Ge2Sn3SiN8 (Pm)
functional: DFT (PBEsol)
volumetric mass density: 5.466 g/cm³
average nearest-neighbor distance: 1.867 Å
length of lattice vector a: 8.307 Å
lattice constant b: 3.208 Å
lattice constant c: 8.351 Å
cell angle beta (conventional cell): 118.9 °

AlGa3N4 (P-43m)
functional: DFT (PBE)
volumetric mass density: 5.284 g/cm³
average nearest-neighbor distance: 1.931 Å
length of lattice vector a: 4.511 Å
avg. distance from Al to its 4 NNs: 1.908 Å
avg. distance from Ga to its 4 NNs: 1.969 Å